DFT results

* a-HfO$_2$ with OH at 6.7 per nm², then fluorine-substituted (F for OH, 1.7 per nm²), recoil ejection of HfF from the surface, outward normal recoil of the entire HfF group, E = 17.91 eV (5 Hf-O bonds to the substrate, Hf depth 3.22 Å from the topmost atom), 1.19 nm² lateral cell, 0 K, 1 trajectory, ejected fragment = kicked atoms + ligands carried along − any that split off: r2SCAN molecular dynamics (remark: may be off, as the trajectory didn't conserve energy well; a learned potential made the glass) magnetic moment within the departing fragment's atomic spheres (at 133.3 fs) 0.00 μB, magnetic moment within the departing fragment's atomic spheres (at 164.43 fs) 0.00 μB, magnetic moment within the departing fragment's atomic spheres (at 198.84 fs) 0.00 μB, magnetic moment within the departing fragment's atomic spheres (at 236.04 fs) 0.00 μB, magnetic moment within the departing fragment's atomic spheres (at 272.04 fs) 0.00 μB, magnetic moment within the departing fragment's atomic spheres (at 305.04 fs) 0.00 μB
* α-cristobalite SiO2(101) with 4.9 F per nm², then modified (O replaced by 2 F: 3.7 per nm²), recoil ejection of SiF3 from the surface, kick along the outward normal to the group SiF3 as a whole, which has 1 Si-O bond to the surface and whose Si lies 1.02 Å below the highest atom, 1.63 nm² cell at 0 K, one trajectory after a recoil of 10.96 eV, the departing fragment being the kicked atoms with any ligands that hung on them, less any that have broken away: r2SCAN molecular dynamics magnetic moment within the departing fragment's atomic spheres (at 12.14 fs) 0.00 μB, magnetic moment within the departing fragment's atomic spheres (at 23.99 fs) 0.00 μB, magnetic moment within the departing fragment's atomic spheres (at 40.5 fs) 0.00 μB, magnetic moment within the departing fragment's atomic spheres (at 67.09 fs) 0.00 μB, magnetic moment within the departing fragment's atomic spheres (at 105.9 fs) 0.02 μB, magnetic moment within the departing fragment's atomic spheres (at 144.9 fs) 0.01 μB
* Si(110), with one H on each top Si atom, then modified (added HCl: 2.4 per nm²), recoil ejection of SiHCl2 from the surface, kick along the outward normal to the group SiHCl2 as a whole, which has 1 Si-Si bond to the surface and whose Si lies 1.19 Å below the highest atom, 1.25 nm² cell at 0 K, one trajectory after a recoil of 6.352 eV, the departing fragment being the kicked atoms with any ligands that hung on them, less any that have broken away: r2SCAN molecular dynamics magnetic moment within the departing fragment's atomic spheres (at 16.19 fs) 0.00 μB, magnetic moment within the departing fragment's atomic spheres (at 31.59 fs) 0.00 μB, magnetic moment within the departing fragment's atomic spheres (at 49.19 fs) 0.00 μB, magnetic moment within the departing fragment's atomic spheres (at 68.99 fs) 0.00 μB, magnetic moment within the departing fragment's atomic spheres (at 93.19 fs) 0.00 μB, magnetic moment within the departing fragment's atomic spheres (at 117.39 fs) 0.00 μB